Simulation summary

We ran r2SCAN's bands fitted to HSE06's (with spin-orbit coupling) on BaTeS$_{3}$ in Pnma, no. 62 and found that its E$_{g}$ of the adopted band structure in HSE06 with spin-orbit interaction is 2.73 eV.
We ran r2SCAN's bands fitted to HSE06's (with spin-orbit coupling) on CuCd$_{2}$GaTe$_{4}$ in I$\bar{4}$2m, no. 121 and found that its E$_{g}$ of the adopted band structure in HSE06 with spin-orbit interaction is 1.26 eV.
When La(CN$_{2}$)Cl in P2$_{1}$/m, no. 11 is calculated with r2SCAN's bands fitted to HSE06's (with spin-orbit coupling), the E$_{g}$ of the adopted band structure in HSE06 with spin-orbit interaction is 4.64 eV.
When Tl$_{2}$P$_{2}$S$_{6}$ in Immm, no. 71 is calculated with r2SCAN's bands fitted to HSE06's (with spin-orbit coupling), the E$_{g}$ of the adopted band structure in HSE06 with spin-orbit interaction is 2.62 eV.
We ran r2SCAN's bands fitted to HSE06's (with spin-orbit coupling) on MgZnTe2 in I-42d (temperature: 900, bands: hse06, carriers: electrons, doping: 19) and found that its E$_{g}$ of the adopted band structure in HSE06 with spin-orbit interaction is 2.52 eV.
When Ag$_{2}$MgSnSe$_{4}$ in P$\bar{4}$2m, no. 111 is calculated with r2SCAN's bands fitted to HSE06's (with spin-orbit coupling), the E$_{g}$ of the adopted band structure in HSE06 with spin-orbit interaction is 0.85 eV.
We ran r2SCAN's bands fitted to HSE06's (with spin-orbit coupling) on Cd$_{2}$SiS$_{4}$ in I$\bar{4}$2m, no. 121 and found that its E$_{g}$ of the adopted band structure in HSE06 with spin-orbit interaction is 3.29 eV.
We ran r2SCAN's bands fitted to HSE06's (with spin-orbit coupling) on Pb$_{2}$Bi$_{2}$Te$_{4}$S in P$\bar{3}$m1, no. 164 and found that its E$_{g}$ of the adopted band structure in HSE06 with spin-orbit interaction is 0.16 eV.